First-principles data

* ScBi$_3$As$_4$O$_{16}$ in P2, no. 3: HISS theoretical E$_g$ 5.1 eV
* Hf$_3$SSe$_5$ in P31m, no. 157: GW (G0W0 from HSE06) theoretical E$_g$ 1.6 eV
* FeAuNi in I4mm, no. 107: HSE06 theoretical E$_g$ 0.0 eV
* gallium(II) sulfide in Pnnm, no. 58: PBEsol+D3(BJ) (remark: doubtful: it relaxed to a cell whose proportions differ from the given one's by over 8%) theoretical E$_g$ 1.3 eV; vs experimental value: GaS (phase not stated): band gap = 2.5 eV (indirect, bulk)
* TiTeH$_2$ in R-3m, no. 166, with the lattice vectors of HfTeH$_2$: HSE06 theoretical E$_g$ 0.0 eV
* ZnSb$_2$Se in R3m, no. 160: B3LYP theoretical E$_g$ 1.0 eV
* Cs$_3$Ag$_3$Sb$_2$ in R-3m, no. 166: r²SCAN theoretical E$_g$ 1.6 eV
* SrCuGa in P4/nmm, no. 129, with the lattice vectors of SrRhGa: HSE06 theoretical E$_g$ 0.0 eV
* Nb$_2$MoRu in Fm-3m, no. 225: WC theoretical E$_g$ 0.0 eV
* CaZrN$_2$ in R-3m, no. 166, pressure: 4.5 GPa: LC-ωPBE theoretical E$_g$ 6.3 eV
* BaCuIn$_3$ in Pm-3m, no. 221: PBEsol theoretical E$_g$ 0.0 eV
* ordered Hf$_{0.2}$Zr$_{0.8}$S$_{0.6}$Se$_{1.4}$ in P3m1, no. 156: LDA theoretical E$_g$ 0.1 eV
* barium thioaluminate in I422, no. 97: evGW@r2SCAN theoretical E$_g$ 5.8 eV; vs experimental value: BaAl2S4 (cubic, Pa-3): band gap = 4.1 eV
* 2H-vanadium diselenide: r2SCAN+D3(BJ)+SOC theoretical E$_g$ 0.1 eV
* Ni$_2$BiPTe$_2$ in Pm, no. 6: LDA theoretical E$_g$ 0.0 eV
* LiAg$_3$I$_4$ in I-42m, no. 121, +3% (001) biaxial strain: r²SCAN theoretical E$_g$ 2.4 eV